Computed values

crystal & space group & theory & remark & average electron effective mass [m_0] & lab value \\
\hline
chalcopyrite CdSnP2 & I-42d & PBE+D3(BJ) & doubtful: the gap is so narrow that the bands may be inverted & 0.03 & electron mass 0.036 m_e (chalcopyrite, 300 K) \\